[LDA] MnFeNi6 [P4/mmm], +3% [001] uniaxial strain, lateral dimensions fixed: total magnetic moment per atom = 1.16 μB per atom
[Stillinger-Weber (force field)] Hg2SSe [R3m] (remark: without LO-TO splitting): maximum zone-center phonon frequency (no LO-TO splitting) = 339 1/cm
[PBEsol] AuZn4Al5 [Cm], lattice parameters set to AuCu4Al5 values: N(E) within ~0.2 eV of EF = 0.353 states/eV per atom
[PET-OMat-S (machine-learned potential)] Au3CuSn4 [P-3m1] (remark: without LO-TO splitting): maximum zone-center phonon frequency (no LO-TO splitting) = 205 1/cm
[PBEsol] hexagonal Na3Sb [P63/mmc], +1.2% biaxial strain in the (11-20) plane: out-of-plane strain normal to (11-20) = -0.566 %
[AM05] HfTa5N6 [P-6m2] (remark: doubtful: it includes the strain energy of another functional's geometry): heat of formation = -1.50 eV atom⁻¹
[PET-OMat-S (machine-learned potential)] SnPbGe2 [P-4m2]: heat of formation = 0.15 eV atom⁻¹
[PET-OMat-S (machine-learned potential)] Ni4GeSi3 [Pm], +2.4% biaxial strain in the (001) plane: V/N = 12.7 Å³ per atom